transition-state theory on r2SCAN+rVV10 predicts that PH3 adsorbed on a-SiO2 (4.1 OH/nm²) (1.45 nm² cell, gas at 10 Pa) (remark: not checked against measurements; one patch of a glass that a learned potential made; the slab has a lower form) has a log10 of the equilibrium fractional coverage by the intact molecule at 250 °C, ignoring reactions of -6.7.